First-principles data

At the r2SCAN level, a Ga atom (bonded to 4 O at 1.86 to 1.91 Å) in amorphous-phase Ga2O3 (pristine structure from quench run 4) (remark: such values missed their lab check; a learned potential made the glass; the sign means little, as η is near 1) shows a quadrupole coupling C_Q of ⁷¹Ga of 18.5 MHz and a field-gradient asymmetry η of 0.90.
At the optB88-vdW//r2SCAN+rVV10 level, the reaction C3H7Cl2Si* → C3H7* + Cl2Si* at a full inhibitor layer of trichloro(propyl)silane (bound by Si(nPr)Cl3 → SiC3H7Cl2* + Cl*; 2.0 per nm²) on Cu(111) (clean surface) (1.48 nm² periodic slab model) (remark: r2SCAN+rVV10 missed its lab check on layers' densities and losses; the products may lie far above their lowest places) shows a reaction energy (to the adsorbed products) of 1.52 eV.
At the r2SCAN level, an O atom (bonded to 3 In and 1 Zn; 3.00 Å from the defect) at interstitial H (charge -1; as H on metal; nearest metals In at 1.9 Å, In at 1.9 Å, Zn at 2.8 Å, Zn at 2.9 Å and In at 3.1 Å) in a-In-Zn-O (cation ratio In:Zn = 5:1) (remark: not checked against measurements; a learned potential made the glass; usually not the lowest form at this charge; includes a lasting rearrangement of the glass; without the cell's charged background, about 0.2 eV higher per unit of positive charge; with the core hole its sign may differ) shows an initial-state O 1s binding-energy shift (relative to its element's mean in the defect-free film) of 0.67 eV and an initial-state O 1s binding-energy shift (relative to the same atom without the defect) of 0.30 eV.
According to LAK on r2SCAN geometries, a Zn atom (bonded to 4 O at 1.90 to 2.04 Å) in amorphous InGaZnO4 generated with a cooling rate of 270 K/ps (pristine structure from quench run 5) (remark: such values missed their lab check; a learned potential made the glass) has a quadrupole coupling C_Q of ⁶⁷Zn of 17.6 MHz.